Simulation summary

Formula; Symmetry; Functional; ⁷Li NQR frequency [MHz]; Quadrupole coupling constant C_Q of ⁷Li [MHz]
lithium magnesium silicide Li2Mg3Si2; R3m, rhombohedral; DFT (r2SCAN); 0.039; 0.079
Li3HS; Pm-3m, cubic; DFT (r2SCAN); 0.030; 0.060